Computed values

Within HSE, the Si(Hf)-Ti(Hf) complex in hafnium(IV) oxide (Pca21, #29) (charge -3, spin 3/2, about C1 symmetry, nucleus: O with 3 Hf at 2.08 to 2.14 Å, 5.76 Å from the atom with the most spin) (remark: a state with opposed spins is lower; the ground state is unsure; the electron may be partly the host's own) is found to have an a_iso(¹⁷O) of -14.8 MHz, an anisotropic part b of the ¹⁷O hyperfine interaction (A∥ = a_iso + 2b) of -1.43 MHz, a CQ(¹⁷O) of -1.41 MHz, a η_EFG of 0.82, a net unpaired spin inside the atomic Voronoi polyhedron of 0.049 electrons and a local s-channel spin population (PAW-sphere projection) of 0.005 electrons.

Be on Ga's site next to interstitial H in beta-Ga2O3 (C2/m) (charge +1, spin 1/2, on the Ga site with 4 O at a mean 1.84 Å, about C1 symmetry, nucleus: O with 3 Ga at 1.87 to 1.99 Å, 2.41 Å from the atom with the most spin) was studied in HSE, where its a_iso(¹⁷O) equals -50.0 MHz, its anisotropic part b of the ¹⁷O hyperfine interaction (A∥ = a_iso + 2b) equals -37.8 MHz, its CQ(¹⁷O) equals 1.45 MHz, its η_EFG equals 0.01, its net unpaired spin inside the atomic Voronoi polyhedron equals 0.222 electrons and its local s-channel spin population (PAW-sphere projection) equals 0.008 electrons.